First-principles data

HSE run on Pb4Zr3GeO12 (R3m) finished: calculated electronic band gap = 4.06 eV